{"compound": "the aqueous cleavage of the Ge-O bond of Ge(OH)2F-OSiH3 (a cluster model of SiGe's oxide) by OH⁻", "system": "3 further explicit waters, etchant at 1 mol/L, associative path", "method": "PBE0-D3(BJ)/SMD//B3LYP-D4", "remark": "this method missed its lab check", "relative free energy ΔG of the adduct IM1 at 25 °C (separated reactants taken as zero) [kJ mol⁻¹]": -2.4, "relative free energy of the second transition structure (H transfer) at 25 °C, with the sum of the isolated reactants set to zero [kJ mol⁻¹]": 5.0, "Gibbs free energy of the second intermediate (adduct) relative to the separated reactants at 25 °C [kJ mol⁻¹]": 3.3, "G_rel of the 3rd intermediate (adduct, T = 25 °C, zero at isolated reactants) [kJ mol⁻¹]": -55.9, "G_rel of the 4th TS (Ge–O bond-breaking step, 25 °C, separated reactants as reference) [kJ mol⁻¹]": -12.0}
{"compound": "aqueous cleavage of the Si-C bond of SiF3-CF3 (a cluster model of a low-k film, as made or after a plasma) by HF2⁻", "system": "microsolvated by 3 extra waters, 1 mol/L etchant, associative route", "method": "r2SCAN-D4/SMD//B3LYP-D4", "remark": "this method missed its lab check", "relative free energy ΔG of the adduct IM1 at 25 °C (separated reactants taken as zero) [kJ mol⁻¹]": -74.8, "free energy of the second transition state (Si-F bond formation with 2 hydrogen transfers) with respect to the isolated reactants at 25 °C [kJ mol⁻¹]": -64.4, "Gibbs free energy of the second intermediate (adduct) relative to the separated reactants at 25 °C [kJ mol⁻¹]": -103.6, "Gibbs energy of the third transition state relative to the separated reactants (Si-C breaks and 2 H transfers, 25 °C) [kJ/mol]": 0.1, "ΔG(separated reactants → product complex) at 25 °C [kJ mol⁻¹]": -204.6}
{"compound": "the aqueous cleavage of the Si-Ge bond of SiF3-Ge(SiH3)3 (a cluster model of SiGe) by HF2⁻", "system": "3 further explicit waters, etchant at 1 mol/L, associative path", "method": "PBE0-D3(BJ)/SMD//B3LYP-D4", "remark": "this method missed its lab check", "relative free energy ΔG of the adduct IM1 at 25 °C (separated reactants taken as zero) [kJ mol⁻¹]": -13.3, "Gibbs free energy of TS2 (Si–F bond formation with H transfer) relative to the separated reactants at 25 °C [kJ mol⁻¹]": 12.5, "Gibbs free energy of the second intermediate (adduct) relative to the separated reactants at 25 °C [kJ mol⁻¹]": -9.5, "ΔG‡ for Si-Ge bond cleavage via TS3 measured from the separated reactants at 25 °C [kJ mol⁻¹]": 3.7, "relative Gibbs energy of IM3 at 25 °C (bond broken, new group bound to the center, separated reactants = 0) [kJ mol⁻¹]": -18.4, "relative Gibbs energy of TS4 (hydrogen transfer, 25 °C, separated reactants taken as zero) [kJ mol⁻¹]": -17.2}